Simulation summary

- Sn2GePb [No. 156], (11-20) facet, 6.9 Å thin film: PBE density of states within about 0.2 eV of the Fermi energy 0.351 states/eV per atom